Computed values

* UNiIr$_2$ (P4/mmm, no. 123), wavelength: 633, thickness: 10: r2SCAN yellowness b* 2, chroma C* 4, share of sunlight that a flat surface absorbs 44 %, transmittance of daylight through a film 10 nm thick 15 %, width of the hyperbolic range of photon energy 0.00 eV, contrast of the reflectance between polarisations at 633 nm 2 points
* B2 ScZn, wavelength: 555, thickness: 200: PBEsol yellowness b* -1, chroma C* 2, share of sunlight that a flat surface absorbs 48 %, transmittance of daylight through a film 200 nm thick 0.00 %, width of the hyperbolic range of photon energy 0.00 eV, contrast of the reflectance between polarisations at 555 nm 0 points
* AgZn5 (P-62m), wavelength: 1064, thickness: 10: PBEsol yellowness b* -4, chroma C* 4, share of sunlight that a flat surface absorbs 24 %, transmittance of daylight through a film 10 nm thick 8 %, width of the hyperbolic range of photon energy 0.00 eV, contrast of the reflectance between polarisations at 1064 nm 9 points
* Hf$_3$AlC$_2$ MAX phase (P6$_3$/mmc, no. 194), wavelength: 580, thickness: 10: r2SCAN yellowness b* 1, chroma C* 1, share of sunlight that a flat surface absorbs 49 %, transmittance of daylight through a film 10 nm thick 28 %, width of the hyperbolic range of photon energy 0.00 eV, contrast of the reflectance between polarisations at 580 nm 14 points
* Co$_2$CuGe$_2$ (Pnma, no. 62), wavelength: 633, thickness: 10: r2SCAN yellowness b* 5, chroma C* 6, share of sunlight that a flat surface absorbs 44 %, transmittance of daylight through a film 10 nm thick 30 %, width of the hyperbolic range of photon energy 0.00 eV, contrast of the reflectance between polarisations at 633 nm 12 points
* Ti6SnSb (Pm-3), wavelength: 633, thickness: 10: PBEsol yellowness b* -1, chroma C* 8, share of sunlight that a flat surface absorbs 40 %, transmittance of daylight through a film 10 nm thick 32 %, width of the hyperbolic range of photon energy 0.00 eV, contrast of the reflectance between polarisations at 633 nm 0 points
* Ca$_2$Au$_3$Ga$_2$ (Cmcm, no. 63), wavelength: 555, thickness: 200: PBEsol yellowness b* 2, chroma C* 2, share of sunlight that a flat surface absorbs 35 %, transmittance of daylight through a film 200 nm thick 0.00 %, width of the hyperbolic range of photon energy 0.00 eV, contrast of the reflectance between polarisations at 555 nm 27 points
* PbHgSe (Cmme, no. 67), wavelength: 633, thickness: 10: r2SCAN yellowness b* -8, chroma C* 8, share of sunlight that a flat surface absorbs 50 %, transmittance of daylight through a film 10 nm thick 17 %, width of the hyperbolic range of photon energy 0.00 eV, contrast of the reflectance between polarisations at 633 nm 7 points